{"formula": "interface of GaN with InxGa1−xN (x = 0.1875), pseudomorphic on GaN(0001)", "xc": "HSE06 + spin-orbit coupling", "electron barrier from the first layer into the second [eV]": -0.535, "computed first layer's gap [eV]": 3.22, "computed second layer's gap [eV]": 2.39}